DFT results

r²SCAN+rVV10 predicts that CsAlWSi2N5 [P3] has a volume of 18 Å³ per atom.
HSE06 predicts that Al2Te2S [Cc] has a theoretical smallest direct gap of 3.25 eV and a theoretical electronic band gap E_g with SOC included of 2.97 eV.
r²SCAN predicts that Mn4ScN5 [C2/m] has a rigidity modulus of 114 GPa and a modulus of elasticity of 288 GPa.
r²SCAN gives low-temperature phase MnBi(21-30) a specific surface energy of 0.7 J m⁻².